HSE06 hybrid DFT gives a Si dangling bond (backed by three Si, a model of the Pb1 centre) with N in place of the Si near the interface of Si4O5N2 on Si(001) (1.1 Å into the Si from interface 2) (remark: one site in one model; shallow levels aren't counted) an equilibrium charge state for any Fermi level position in the Si gap of 0.00 e. HISS predicts that an O vacancy adjacent to the Si(001)/SiO2 interface in model 2 (d = 0.8 Å into Si from interface 1, 2 bonded Si neighbours) (remark: one site in one model; shallow levels aren't counted) has an equilibrium charge state for any Fermi level position in the Si gap of 0.00 e. r2SCAN meta-GGA predicts that an N dangling bond (backed by two Si) with added H near the interface of Si3N4 on Si(001) (0.7 Å into the Si from interface 1) (remark: one site in one model; shallow levels aren't counted; a lower structure may be missing) has an equilibrium charge state for any Fermi level position in the Si gap of 0.00 e. HSE06 hybrid DFT predicts that an O vacancy near the interface of HfO2/SiO2 on the (001) surface of Si (interface 1: SiO2 on upper Si(001) face, distance into amorphous SiO2: 0.1 Å, nearest neighbors of site: 2 Si) (remark: one site in one model; shallow levels aren't counted) has an equilibrium charge state for any Fermi level position in the Si gap of 0.00 e.